Compound  Space group  System  Theory  Remark  Surface energy [J/m²]
SnO2(001) surface  Pnma  5.6 Å thick  HSE  -  0.86
PdCuAl2  Fm-3m  (110) surface, 12.7 Å film  HSE  doubtful: it includes the strain energy of another functional's geometry  1.19